1. ScPb2SbO6 (space group Imm2), -2.4% biaxial strain in the (100) plane: AM05 hole effective mass (harmonic mean over directions) 0.619 mₑ
2. tetragonal Ga<sub>2</sub>Al<sub>2</sub>B<sub>3</sub>As<sub>7</sub> (space group I-4m2), at 10 gigapascals: PBE+D3 hole effective mass (harmonic mean over directions) 0.214 mₑ
3. orthorhombic GeO<sub>2</sub> (germanium dioxide) (space group Pccn): DFT-r2SCAN hole effective mass (harmonic mean over directions) 2.810 mₑ
4. tetragonal LiLaTi<sub>2</sub>O<sub>6</sub> (space group I-42m): DFT-r2SCAN (remark: doubtful) hole effective mass (harmonic mean over directions) 2.224 mₑ
5. trigonal ordered Mg<sub>0.5</sub>Cd<sub>0.5</sub>Te (space group P3m1), +4.5% [1-100]/[0001] shear strain: DFT (LDA) hole effective mass (harmonic mean over directions) 0.256 mₑ, total energy per atom referenced to zero strain 2.368 meV atom⁻¹, shear stress 0.476 GPa
6. wurtzite BAs (space group P63mc): optB88-vdW hole effective mass (harmonic mean over directions) 0.287 mₑ
7. tetragonal SrCaTiO<sub>4</sub> (space group I4mm), -3% biaxial strain parallel to (001), zero out-of-plane strain: RPBE hole effective mass (harmonic mean over directions) 1.473 mₑ
8. monoclinic ordered Ge<sub>1.5</sub>Si<sub>1.5</sub>N<sub>4</sub> (space group C2): DFT-PBEsol (remark: doubtful) hole effective mass (harmonic mean over directions) 1.450 mₑ
9. WSe<sub>2</sub> (tungsten diselenide), sheet: GFN1-xTB (tight binding) hole effective mass (harmonic mean over directions) 0.810 mₑ
10. rhombohedral BaTiO3 (space group R3m): DFT-PBE (remark: doubtful) hole effective mass (harmonic mean over directions) 1.663 mₑ
11. ordered Sn<sub>0.5</sub>Ge<sub>0.5</sub>S<sub>0.5</sub>Se<sub>0.5</sub>, sheet: GLLB-SC hole effective mass (harmonic mean over directions) 0.182 mₑ
12. orthorhombic ScB<sub>6</sub>N<sub>7</sub> (space group Fmm2): DFT (LDA) hole effective mass (harmonic mean over directions) 1.043 mₑ
13. monoclinic LiNbO<sub>3</sub> (lithium niobate) (space group C2/m), +1.6% strain applied along the [100] axis: DFT-PBE (remark: doubtful) hole effective mass (harmonic mean over directions) 1.549 mₑ
14. CsO3Cl (space group Pmn21), +4.5% biaxial strain in the (100) plane: DFT (LDA) (remark: doubtful) hole effective mass (harmonic mean over directions) 2.721 mₑ
15. trigonal GaBiO<sub>4</sub> (space group P3<sub>1</sub>21), -3% isotropic strain within the (0001) plane: DFT-PBE (remark: doubtful) hole effective mass (harmonic mean over directions) 2.148 mₑ
16. hexagonal LuH<sub>3</sub>O<sub>3</sub> (space group P6<sub>3</sub>), +3% isotropic strain within the (11-20) plane: DFT-PBE hole effective mass (harmonic mean over directions) 1.097 mₑ
17. Cd3Zn2Se5 (space group R3m), +0.5% biaxial strain in the (11-20) plane: DFT-r2SCAN hole effective mass (harmonic mean over directions) 0.296 mₑ, total energy per atom referenced to zero strain 0.297 meV atom⁻¹, average of the two in-plane principal stresses (tension taken as positive) 0.461 GPa
18. CLYC (CLYC), +2% [110] uniaxial strain, lateral dimensions fixed: GLLB-SC (remark: doubtful) hole effective mass (harmonic mean over directions) 1.936 mₑ
19. rhombohedral ordered Cs<sub>0.25</sub>K<sub>0.75</sub>Cl (space group R-3m), -1.6% strain applied along the [11-20] axis: DFT-PBE hole effective mass (harmonic mean over directions) 1.874 mₑ, total energy per atom referenced to zero strain 0.569 meV atom⁻¹, uniaxial stress (tension positive) -0.280 GPa
20. monoclinic ordered In<sub>0.4</sub>Al<sub>0.4</sub>Ga<sub>0.2</sub>N (space group C2): DFT-PBE hole effective mass (harmonic mean over directions) 0.442 mₑ
21. rhombohedral ordered SnS<sub>1.75</sub>Se<sub>0.25</sub> (space group R3m), -1.6% isotropic strain within the (10-10) plane: DFT (LDA) (remark: doubtful) hole effective mass (harmonic mean over directions) 0.712 mₑ
22. B2 potassium iodide, +2.4% isotropic strain within the (110) plane: DFT-PBE hole effective mass (harmonic mean over directions) 0.913 mₑ, total energy per atom referenced to zero strain 2.616 meV atom⁻¹, average of the two in-plane principal stresses (tension taken as positive) 0.406 GPa
23. monoclinic B<sub>6</sub>N<sub>5</sub>P (space group Cm), +1% isotropic strain within the (010) plane: DFT-PBEsol (remark: doubtful) hole effective mass (harmonic mean over directions) 0.312 mₑ
24. triclinic Na<sub>2</sub>BiSbO<sub>4</sub> (space group P1): LAK hole effective mass (harmonic mean over directions) 1.251 mₑ